{"formula": "GaAl3As4", "sg": "I-42m", "xc": "DFT-PBEsol", "remark": "without LO-TO splitting", "highest-frequency Γ mode without LO–TO splitting [cm⁻¹]": 371}
{"formula": "LiRuSb2O6", "sg": "R3", "case": "on the lattice of LiRuBi2O6", "xc": "DFT-PBEsol", "remark": "without LO-TO splitting", "highest-frequency Γ mode without LO–TO splitting [cm⁻¹]": 556}